Computed values

formula & symmetry & case & method & remark & result \\
\hline
beta-Ga$_{2}$O$_{3}$ & - & iron substitutional on gallium neighboring a zinc substitutional on gallium (FeGa–ZnGa), S = 3/2 center of charge +1 and roughly C1 symmetry, on one Ga site coordinated by 4 O at 1.84 Å on average and another by 6 O at 2.00 Å on average & HSE06 & the ground state is unsure & net spin magnetization summed over all Fe sites 2.76 electrons; net spin magnetization summed over all Ga sites 0.03 electrons; net spin magnetization summed over all O sites 0.21 electrons; net spin magnetization summed over all Zn sites 0.01 electrons \\
rutile O$_{2}$Ti & P4$_{2}$/mnm, No. 136 & iron substitutional on titanium (FeTi), charge -1, spin 5/2, about D2h symmetry & DD-PBE0 on HSE06 geometries & - & net spin magnetization summed over all Fe sites 4.18 electrons; net spin magnetization summed over all O sites 0.69 electrons; net spin magnetization summed over all Ti sites 0.13 electrons \\
HfSiO4 & I41/amd & Fe on Hf's site, charge 0, spin 3, about C1 symmetry & r²SCAN on HSE06 geometries & the ground state is unsure & net spin magnetization summed over all Fe sites 4.25 electrons; net spin magnetization summed over all Hf sites -0.01 electrons; net spin magnetization summed over all O sites 1.74 electrons; net spin magnetization summed over all Si sites 0.01 electrons \\